Simulation summary

MgCu$_2$GeTe$_3$Se (Cm)
functional: hybrid DFT (HSE06)
E$_{mix}$ (ref. MgCu$_2$GeSe$_4$ and MgCu$_2$GeTe$_4$, both I$\bar{4}$2m): 8.738 meV/atom